According to LDA+SOC, the (101) surface of Co4PdAl5 (P4/mmm) (5.5 Å film) has a vacuum work function of 4.4 eV.